Sc(C<sub>2</sub>H<sub>4</sub>)I<sub>2</sub>(ads) → ScI<sub>2</sub>(ads) + C<sub>2</sub>H<sub>4</sub>(ads) on mixed-terminated (Al/Sc) Al<sub>3</sub>Sc(111) was studied in harmonic transition-state theory on rev-vdW-DF2 (remark: this method missed its lab check on barriers), where its log10 of the rate constant of the forward reaction in s⁻¹ at 200 °C equals 8.5, its log10 of the rate constant of the forward reaction in s⁻¹ at 300 °C equals 9.5, its log10 of the rate constant of the forward reaction in s⁻¹ at 400 °C equals 10.3 and its lg(k<sub>rev</sub>/s⁻¹) at 300 °C, site-normalised, unit coverages equals 10.4.
cyclo[CH<sub>2</sub>CH<sub>2</sub>CH<sub>2</sub>CH<sub>2</sub>CH<sub>2</sub>CH<sub>2</sub>]* → cyclo[CH<sub>2</sub>CH<sub>2</sub>CH<sub>2</sub>CH<sub>2</sub>CH<sub>2</sub>CH]* + H* on C54-type TiSi<sub>2</sub>(111) with Si termination was studied in harmonic transition-state theory on r2SCAN+rVV10//rev-vdW-DF2 (remark: the same calculation in rev-vdW-DF2 missed its lab check on barriers), where its log10 of the rate constant of the forward reaction in s⁻¹ at 200 °C equals -2.8, its log10 of the rate constant of the forward reaction in s⁻¹ at 300 °C equals -0.2, its log10 of the rate constant of the forward reaction in s⁻¹ at 400 °C equals 1.6, its lg(k<sub>rev</sub>/s⁻¹) at 300 °C, site-normalised, unit coverages equals 0.5 and its log10 γ at 300 °C, γ = reaction probability per gas-surface collision equals -11.9.
Within harmonic transition-state theory on rev-vdW-DF2, the reaction Ir(cyclo[C(CHCH3)CHCHCHCH])(cod)* → Ir(cod)* + cyclo[C(CHCH3)CHCHCHCH]* on Ir(211) (cod: 1,5-cyclooctadiene) (remark: this method missed its lab check on barriers; the barrier may be far too high, as the path may not begin at the reactant's lowest pose) is found to have a log10 of the rate constant of the forward reaction in s⁻¹ at 200 °C of 6.0, a log10 of the rate constant of the forward reaction in s⁻¹ at 300 °C of 7.1, a log10 of the rate constant of the forward reaction in s⁻¹ at 400 °C of 7.9 and a lg(k<sub>rev</sub>/s⁻¹) at 300 °C, site-normalised, unit coverages of -4.5.
the reaction N(CH<sub>3</sub>)<sub>2</sub>* + O* → CH<sub>3</sub>NCH<sub>2</sub>* + OH* on the Ru(0001) surface was studied in harmonic transition-state theory on r2SCAN+rVV10//rev-vdW-DF2 (remark: the same calculation in rev-vdW-DF2 missed its lab check on barriers), where its lg(k<sub>f</sub>/s⁻¹) at 200 °C, site-normalised, unit coverages equals -1.4, its lg(k<sub>f</sub>/s⁻¹) at 300 °C, site-normalised, unit coverages equals 1.0, its lg(k<sub>f</sub>/s⁻¹) at 400 °C, site-normalised, unit coverages equals 2.8 and its lg(k<sub>rev</sub>/s⁻¹) at 300 °C, site-normalised, unit coverages equals 4.5.